* Cl_O defect in melt-quenched amorphous InGaZnO₄ (quench rate: 270 K/ps), O position, pre-defect bond distances (Å): 1.83 (Ga), 2.02 (Zn), 2.14 (In), 2.21 (In): DD-PBE0 (remark: a learned potential made the glass; not checked against measurements; one site in one model; includes a lasting rearrangement of the glass) E_CBM - E(-/+) 0.03 eV